First-principles data

| crystal | theory | remark | d(Si–I) at the transition state for the bond being cleaved [Å] | ν‡ (magnitude of the imaginary frequency, fixed slab) [cm^-1] | q_Bader(ads) at the TS [e] | ZPE(TS) − ZPE(reactant state) [eV] |
|---|---|---|---|---|---|---|
| surface reaction SiIN(C(CH3)(NCH(CH3)2))(CH(CH3)2)(ads) → SiN(C(CH3)(NCH(CH3)2))(CH(CH3)2)(ads) + I(ads) on CoSi2(110) with Co/Si termination | rev-vdW-DF2 | the barrier may be too low, as DFT didn't follow the whole path | 3.39 | 20 | -0.32 | -0.03 |
| the reaction SiFI* → SiF* + I* on Si-terminated HfSi(210) (axes b < c < a) | rev-vdW-DF2 | - | 3.35 | 22 | -0.86 | -0.02 |